Calculated properties

Formula & Symmetry & System & Method & Remark & Result \\
\hline
GaInZnO$_4$ & R3m & B substitutional on Zn, ordered approximant, net defect charge +1 e & r2SCAN & - & on-site spring constant k$_{min}$ of boron in the most compliant direction 19.0 eV/Å²; middle eigenvalue of the on-site force-constant matrix of B 19.0 eV/Å²; largest eigenvalue of the on-site force-constant matrix of B 20.4 eV/Å² \\
AlSb & F-43m & B on Al's site, neutral & r2SCAN & - & direction-independent on-site spring constant k of boron 8.1 eV/Å² \\
InP (indium monophosphide) & - & interstitial B atom (B$_\text{i}$), net charge +1 e & HSE06 & - & on-site spring constant k$_{min}$ of boron in the most compliant direction 2.1 eV/Å²; middle eigenvalue of the on-site force-constant matrix of B 2.1 eV/Å²; largest eigenvalue of the on-site force-constant matrix of B 40.0 eV/Å² \\
wurtzite BeO & P63mc & B on Be's site, charge +1 & r2SCAN & - & on-site spring constant k$_{min}$ of boron in the most compliant direction 27.9 eV/Å²; middle eigenvalue of the on-site force-constant matrix of B 28.8 eV/Å²; largest eigenvalue of the on-site force-constant matrix of B 28.8 eV/Å² \\
MgO (magnesium monoxide) & - & B on the Mg site (B$_\text{Mg}$), charge state -1, B relaxed off-center & PBEsol & - & on-site spring constant k$_{min}$ of boron in the most compliant direction 7.1 eV/Å²; middle eigenvalue of the on-site force-constant matrix of B 7.1 eV/Å²; largest eigenvalue of the on-site force-constant matrix of B 21.6 eV/Å² \\
3C-SiC & F-43m & B on Si's site, charge -1 & PBEsol & - & direction-independent on-site spring constant k of boron 16.0 eV/Å² \\
zinc-blende GaAs & F-43m & B on As's site, charge -2 & r2SCAN & - & direction-independent on-site spring constant k of boron 13.8 eV/Å² \\
cubic diamond (carbon) & - & interstitial B atom (B$_\text{i}$), net charge -1 e & PBEsol & from a small supercell, whose images affect the defect strongly & on-site spring constant k$_{min}$ of boron in the most compliant direction 33.7 eV/Å²; middle eigenvalue of the on-site force-constant matrix of B 35.8 eV/Å²; largest eigenvalue of the on-site force-constant matrix of B 39.6 eV/Å² \\
GaN (gallium mononitride) & - & B on the Ga site (B$_\text{Ga}$), electrically neutral & HSE06 & from a small supercell, whose images affect the defect strongly & on-site spring constant k$_{min}$ of boron in the most compliant direction 16.8 eV/Å²; middle eigenvalue of the on-site force-constant matrix of B 16.9 eV/Å²; largest eigenvalue of the on-site force-constant matrix of B 16.9 eV/Å² \\
diamond-cubic Ge & Fd-3m & interstitial B, charge +1 & r2SCAN & - & on-site spring constant k$_{min}$ of boron in the most compliant direction 4.5 eV/Å²; middle eigenvalue of the on-site force-constant matrix of B 4.5 eV/Å²; largest eigenvalue of the on-site force-constant matrix of B 14.6 eV/Å² \\
zinc-blende GaSb & F-43m & B on Sb's site, charge -2 & HSE06 & - & direction-independent on-site spring constant k of boron 11.8 eV/Å² \\
GaP (gallium monophosphide) & - & B on the Ga site (B$_\text{Ga}$), electrically neutral & PBEsol & - & direction-independent on-site spring constant k of boron 11.1 eV/Å² \\
c-diindium trioxide & - & interstitial B atom (B$_\text{i}$), net charge +3 e & HSE06 & - & on-site spring constant k$_{min}$ of boron in the most compliant direction 25.6 eV/Å²; middle eigenvalue of the on-site force-constant matrix of B 31.7 eV/Å²; largest eigenvalue of the on-site force-constant matrix of B 34.3 eV/Å² \\
diamond cubic Si & Fd-3m & interstitial B, charge +1 & PBEsol & from a small supercell, whose images affect the defect strongly & on-site spring constant k$_{min}$ of boron in the most compliant direction 7.3 eV/Å²; middle eigenvalue of the on-site force-constant matrix of B 7.3 eV/Å²; largest eigenvalue of the on-site force-constant matrix of B 16.3 eV/Å² \\
AlN (aluminium nitride) & - & B on the N site (B$_\text{N}$), net charge -2 e & PBEsol & - & on-site spring constant k$_{min}$ of boron in the most compliant direction 18.9 eV/Å²; middle eigenvalue of the on-site force-constant matrix of B 26.3 eV/Å²; largest eigenvalue of the on-site force-constant matrix of B 26.3 eV/Å² \\